Calculations on Sn<sub>2</sub>S<sub>2</sub>TeSe (Pmc2<sub>1</sub>, orthorhombic) with rev-vdW-DF2 yield a mean atomic volume of 26.4 A^3/atom.
With rev-vdW-DF2, we obtain for GaTlSeTe (P-6m2, hexagonal) (-1.5% (0001) biaxial strain) a mean atomic volume of 30.3 A^3/atom.
Calculations on MgTaRuCu (F-43m) with vdW-DF3-opt2 yield a mean atomic volume of 14.9 A^3/atom.
Calculations on Ga<sub>2</sub>Ge<sub>2</sub>O<sub>7</sub> (C2/c, monoclinic) with MACE-MPA-0 (machine-learned potential) yield a mean atomic volume of 12.5 A^3/atom.